{"formula": "C11H11NO2", "sg": "P21/m", "xc": "r2SCAN+rVV10 shifted to the HSE06 gap", "refractive index at 589 nm for light polarized along b": 1.53, "refractive index at 589 nm in a direction 23° from the a axis": 1.84, "n(589 nm) at 28° from c": 2.03}
{"formula": "ZnPt(NH3)4(C2O4)2·4H2O", "sg": "Immm", "xc": "r2SCAN+rVV10 shifted to the HSE06 gap", "real part of the refractive index for E ∥ a at 589 nm": 1.53, "refractive index at 589 nm for light polarized along b": 1.59, "RI at 589 nm (along c)": 1.71}
{"formula": "O6TiWZn2", "sg": "R3", "xc": "r2SCAN+U shifted to the HSE06 gap", "ordinary index no at 589 nm (E ⊥ c)": 2.05, "RI at 589 nm (along c)": 2.41}
{"formula": "AsAuSe", "sg": "Pca21", "xc": "r2SCAN+rVV10 shifted to the HSE06 gap", "real part of the refractive index for E ∥ a at 589 nm": 3.33, "refractive index at 589 nm for light polarized along b": 5.71, "RI at 589 nm (along c)": 5.94}